DFT results

Compound	Case	Method	Remark	⁶⁷Zn quadrupolar coupling constant C_Q [MHz]
amorphous InGaZnO4 (cooled at 270 K/ps)	Zn atom (bonded to 5 O; 2.54 Å from the defect) at an O vacancy holding two H (charge +2; as one H on metal and a hydroxyl; the missing O was bonded to 2 Ga and 1 Zn; nearest metals Ga at 1.8 Å, Zn at 1.9 Å, Ga at 2.4 Å, In at 2.8 Å and Zn at 3.6 Å)	HSE06 on r²SCAN geometries	such values missed their lab check; a learned potential made the glass; includes a lasting rearrangement of the glass	-13.0